DFT results

[r2SCAN with a full core hole] amorphous InGaZnO4, mean spectrum of 8 random O atoms, defect-free, quenched sample 4, 1 eV broadening, energy scale calibrated to ZnO's measured peak (remark: not checked against measurements; a learned potential made the glass): peak cross-section of the O K-edge absorption (the only peak) = 0.95 Mb